With r²SCAN, we obtain for trigonal Au4V2O7 [P-3m1] a formation enthalpy of -0.9 eV atom⁻¹.
With PET-OMAD-S+D3(BJ) (machine-learned potential), we obtain for rhombohedral Ga2PBr [R3m] a formation enthalpy of -0.3 eV atom⁻¹.
With GGA-PBEsol, we obtain for trigonal WHfS3Se [P3m1] (remark: doubtful: it includes the strain energy of another functional's geometry) a formation enthalpy of -1.0 eV atom⁻¹.
With MACE-MPA-0 (machine-learned potential), we obtain for tetragonal AgCuAl4 [I422] a formation enthalpy of 0.0 eV atom⁻¹.